formula	space group	system	method	remark	result
monoclinic ZrMo₃Te₈ (zirconium molybdenum telluride)	Pm, #6	-	vdW-DF-cx	-	electronic DOS in a window of about ±0.4 eV centered on the Fermi energy 0.534 states/eV per atom
cubic CoSe₂ (cobalt diselenide)	Pa-3, #205	on the lattice of CoTe2	LDA	-	electronic DOS in a window of about ±0.4 eV centered on the Fermi energy 0.722 states/eV per atom; spin polarization ratio near the Fermi energy 2.79 %; maximum atom-resolved spin moment 0.932 μB
MoWCo4	P-6m2	-	WC	doubtful: the average over energy may be far from the value at the Fermi level itself, and can even change the other way	electronic DOS in a window of about ±0.4 eV centered on the Fermi energy 1.476 states/eV per atom
rhombohedral Zr₃O (zirconium oxide)	R32, #155	-	PBEsol	-	electronic DOS in a window of about ±0.4 eV centered on the Fermi energy 0.636 states/eV per atom